MgAgAu2 (I-4m2, #119) was studied in r2SCAN, where its Im ε_inter at ħω = 3 eV equals 7.3 and its Im ε_inter at ħω = 5 eV equals 3.9.
K2UO2F4 (C2/m) was studied in r2SCAN, where its electron effective mass me* along the c direction equals 26 m_0.
Ba2Sr3Mg3 (Immm, #71) was studied in r2SCAN, where its site-projected magnetic moment of Ba equals -0.03 Bohr magnetons.
Within HSE06, FeGa2Se4 (P-42m, #111) is found to have a calculated min. direct gap of 2.09 eV.
TiCu4Zn3 (P4/mmm, #123) was studied in r2SCAN, where its λ_dip (reflectance) equals 610 nm and its reflectivity at the dip equals 50 %.
Within r2SCAN, TaNiB (P21/m) is found to have a bare plasma frequency ωpl of 1.98 eV, a √⟨v_F²⟩ of 2.38 ×10⁵ m/s, a ρ0 × λ of 32.2 ×10⁻¹⁶ Ω m², a lowest plasma frequency ωp of 1.46 eV, a highest plasma frequency ωp in any direction of 2.63 eV and a best-axis ρλ of 20.2 ×10⁻¹⁶ Ω m².
SrCaIrSi (R3m, #160) was studied in r2SCAN+rVV10, where its bare plasma frequency ωpl equals 4.44 eV, its √⟨v_F²⟩ equals 5.46 ×10⁵ m/s, its ρ0 × λ equals 14.5 ×10⁻¹⁶ Ω m², its lowest plasma frequency ωp equals 2.34 eV, its highest plasma frequency ωp in any direction equals 5.18 eV and its best-axis ρλ equals 11.1 ×10⁻¹⁶ Ω m².
Within r2SCAN, FeRhIrPd (P4mm) is found to have a Pd quadrupolar coupling constant CQ (absolute value) of 57.1 MHz and a frequency of the uppermost Pd NQR line of 17.1 MHz.
Within r2SCAN, SrCuSF (P4/nmm) is found to have an electron effective mass in the ab plane of 0.34 m_0 and an electron effective mass me* along the c direction of 0.48 m_0.
Within r2SCAN+rVV10 shifted to the HSE06 gap, Cs2PtBr4Cl2 (I4/mmm) is found to have a zero-frequency electronic refractive index of 2.03, an electronic contribution to the dielectric constant of 4.10, a real part of the complex refractive index at 589 nm of 2.15, a Δn(λ → ∞) of 0.131, a birefringence at a wavelength of 589 nm of 0.203 and a photon energy at which the direct absorption coefficient reaches 1 μm⁻¹ of 2.99 eV.
ZnInAsTe (R3m, #160) was studied in r2SCAN+rVV10, where its K/μ equals 2.14, its compressional wave velocity equals 4.00 km/s, its shear wave velocity equals 2.15 km/s, its mean acoustic wave velocity equals 2.40 km/s, its Debye temperature θD equals 235 K and its minimum lattice contribution to the thermal conductivity equals 0.50 W/m-K.
Within r2SCAN, VAgAu4 (Pmmm, #47) is found to have a ρλ along the worst axis of 18.9 ×10⁻¹⁶ Ω m².